Simulation summary

| Compound | Space group | Functional | Result |
|---|---|---|---|
| PrHIBr | P-3m1 | r²SCAN+rVV10 | distance to the next valence band 0.10 eV |
| Sr(XeF2)3(PF6)2 | #12 | r²SCAN+rVV10 | electron effective mass 3.90 m_e |
| C9H20Cl2O4Ti | #2 | r²SCAN+rVV10 | mean Bader basin volume (Ti) 7.5 Å³; mean Bader basin volume (H) 6.4 Å³; mean Bader basin volume (C) 8.0 Å³; mean Bader basin volume (O) 12.9 Å³; mean Bader basin volume (Cl) 31.9 Å³ |
| YNiGa2 | Cmmm | r2SCAN | width of hyperbolic range 0.00 eV; mean interband ε2 from 800 to 2500 nm 25 |
| Pt4Ag | R-3m | r2SCAN | mean Bader basin volume (Pt) 15.8 Å³; mean Bader basin volume (Ag) 14.6 Å³ |
| CaCr2O2(PO4)2 | #70 | HSE06 | sizes of the largest moments within atomic spheres (Cr) 1.86 μB; sizes of the largest moments within atomic spheres (O) 0.32 μB |
| Sc6AsO12 | #148 | r2SCAN | resistivity times mean free path along worst axis 105 ×10⁻¹⁶ Ω m²; spin polarisation of current -100 % |
| BaMgSnTe3 | P21/m | r²SCAN+rVV10 shifted to the HSE06 gap | refractive index at 589 nm (at 6° from c) 3.12; refractive index at 589 nm (nearly perpendicular to the bc plane) 3.46; refractive index at 589 nm (along b) 3.60 |
| Cs3Mg2CdF9 | #164 | r2SCAN | mean Bader charge (Cs) 0.91 e; mean Bader charge (Mg) 1.80 e; mean Bader charge (Cd) 1.49 e; mean Bader charge (F) -0.87 e |
| Na3Er2SbTe6 | #12 | r²SCAN+rVV10 | electrons per atom (filled shells, Er 5d) 1.9; electrons per atom (filled shells, Sb 5s) 2.0; band centre from the valence band top (filled shells, Sb 5s) -8.26 eV; electrons per atom (filled shells, Sb 5p) 2.5; electrons per atom (filled shells, Te 5s) 1.8; band centre from the valence band top (filled shells, Te 5s) -10.38 eV |
| Ba8PtIn2 | #12 | r2SCAN | states at the Fermi level 0.72 per eV per atom |
| α-Pa | - | r2SCAN | mean Bader charge (Pa) 0.00 e |
| C6H4N2O7U | #5 | r²SCAN+rVV10 | nearest neighbours (O–H) 0.99 Å; nearest neighbours (C–H) 1.08 Å; nearest neighbours (C–O) 1.23 Å; nearest neighbours (C–N) 1.33 Å; nearest neighbours (U–O) 1.77 Å |
| Ba5Sb3Cl | #193 | r²SCAN+rVV10 | calculated least direct gap with spin-orbit coupling 0.47 eV |
| Ba4RhGa3 | #25 | r2SCAN | absorption of a small sphere in water (400 to 700 nm) 22 μm²/μm³; absorption of a small sphere in water (700 to 1350 nm) 7.0 μm²/μm³ |
| RuPd2Al3 | P4/mmm | r2SCAN | width of hyperbolic range 0.00 eV; mean interband ε2 from 800 to 2500 nm 18 |